First-principles data

1. ScTeCl, nanosheet: hybrid DFT (HSE06) ionization energy 7.56 eV